Computed values

Q: What does MACE-MPA-0 (machine-learned potential) give for LiYbSn (P-6m2)?
A: The average volume per atom is 24.6 Å3/atom.

Q: What does CHGNet 0.3.0 (machine-learned potential) give for HfNiAl (P-62m) (remark: doubtful: it relaxed to a cell whose proportions differ from the given one's by over 8%)?
A: The average volume per atom is 15.6 Å3/atom.